DFT results

We ran r2SCAN+rVV10 on BKO5U in No. 1 and found that its net magnetic moment is 0.00 μB/atom.
We ran the Bethe-Salpeter equation (on r2SCAN's bands, from G0W0's gap) on Cs2O5S2 in No. 15 (gap: G0W0) and found that its calculated photon energy of the first bright exciton (counted from G0W0's gap) is 5.62 eV.
We ran r2SCAN+rVV10 on AlLu2 in No. 194 and found that its volume is 23.7 Å³/atom.
When AsIrLaO in No. 129 is calculated with PBEsol with the coupling to phonons, the Sommerfeld coefficient γ is 4.19 mJ/(mol K²).